Crystal; Symmetry; Theory; Formation energy [eV atom⁻¹]
NaIBr2; P63/mmc; MACE-MPA-0 (machine-learned potential); -1.00